Computed values

Within AM05, 3R-CaGe2 (R-3m, no. 166) is found to have a formation energy of -0.52 eV/atom.

Mo2NbW (Fm-3m, no. 225) was studied in DFT (PBE), where its formation energy equals -0.10 eV/atom.